DFT (r2SCAN) predicts that LiSrCdInSe4 in I-4 has an electronic permittivity by r2SCAN of 5.72.
DFT (r2SCAN) predicts that CdGeN2 in Pna21 has an electronic permittivity by r2SCAN of 6.10.
DFT (r2SCAN) predicts that sodium lanthanum titanate in Pmc2_1 has an electronic permittivity by r2SCAN of 5.57.
DFT (r2SCAN) predicts that sodium gallate in Pnma has an electronic permittivity by r2SCAN of 3.00.
DFT (r2SCAN) gives IrSiTe in Fdd2 an electronic permittivity by r2SCAN of 17.60.
DFT (r2SCAN) predicts that In2SeS2 in Cm has an electronic permittivity by r2SCAN of 7.76.
DFT (r2SCAN) predicts that T2-MgAl2C2 has an electronic permittivity by r2SCAN of 7.26.
DFT (r2SCAN) predicts that tricalcium phosphate in P-1 has an electronic permittivity by r2SCAN of 2.73.
DFT (r2SCAN) gives AgHgCdGaS4 in Pc an electronic permittivity by r2SCAN of 6.49.
DFT (r2SCAN) gives ordered CdSe0.25S0.75 in I4/mmm an electronic permittivity by r2SCAN of 8.21.
DFT (r2SCAN) gives Rb2Zn2HfS5 in Cmcm an electronic permittivity by r2SCAN of 4.67.
DFT (r2SCAN) gives TlIn2(BO3)3 in P-3c1 an electronic permittivity by r2SCAN of 3.73.